DFT results

Calculations on trihydrido(trimethylamine)aluminium adsorbed on a full inhibitor layer of (dimethylamino)trimethylsilane (bound by SiMe3(NMe2) + H* → SiC3H9* + C2H7N; 0.7 per nm²) on methylated amorphous SiO2 (a model of SiOCH), with 2.8 Si-CH3 and 1.4 OH per nm² (1.45 nm² cell, gas at 10 Pa) with transition-state theory on optB88-vdW//r2SCAN+rVV10 (remark: not checked against measurements; one patch of a glass that a learned potential made; the slab may have a lower form; with estimated vibrations) yield a log10 θ_mol,eq (fractional, non-reactive) at 250 °C of -6.3.
With transition-state theory on rev-vdW-DF2//r2SCAN+rVV10, we obtain for Mo(C6H6)2 adsorbed on a full inhibitor layer of butanethiol (bound by BuSH → C4H9S* + ½ H2; 6.1 per nm²) on bare W(110) slab (1.48 nm² cell, gas at 10 Pa) (remark: not checked against measurements; a structure isn't fully relaxed; with estimated vibrations) a log10 θ_mol,eq (fractional, non-reactive) at 250 °C of -8.5.
Calculations on bis(ethylcyclopentadienyl)ruthenium adsorbed on a full inhibitor layer of (dimethylamino)trimethylsilane (bound by SiMe3(NMe2) → SiC5H14N* + ½ H2; 1.9 per nm²), less one molecule per cell, on bare Ir(111) slab (1.59 nm² cell, gas at 10 Pa) with transition-state theory on r2SCAN+rVV10 (remark: not checked against measurements; with estimated vibrations) yield a log10 θ_mol,eq (fractional, non-reactive) at 250 °C of -2.4.
With transition-state theory on r2SCAN+rVV10, we obtain for MoF6 adsorbed on a full inhibitor layer of (dimethylamino)trimethylsilane (bound by SiMe3(NMe2) → SiC5H14N* + ½ H2; 2.0 per nm²), less one molecule per cell, on bare Mo(110) slab (1.54 nm² cell, gas at 10 Pa) (remark: not checked against measurements; with estimated vibrations) a log10 θ_mol,eq (fractional, non-reactive) at 400 °C of 0.0.